Te4Ti5 [#87], Ti 2p level, reference: titanium, in space group 194 by DFT-r2SCAN => core-level shift -0.32 eV, relaxation contribution to the binding energy shift -0.16 eV
Ti3Se4 [C2/m], Ti 2p core level, reference: titanium, in space group 194 by DFT-r2SCAN => core-level shift -0.13 eV, relaxation contribution to the binding energy shift -0.85 eV
Au4Ti [#87], Ti 2p level, reference: titanium, in space group 194 by DFT-r2SCAN => core-level shift 0.26 eV, relaxation contribution to the binding energy shift -0.98 eV
γ-trititanium pentoxide, Ti 2p level, reference: titanium, in space group 194 by DFT-r2SCAN => core-level shift 0.80 eV, relaxation contribution to the binding energy shift -0.99 eV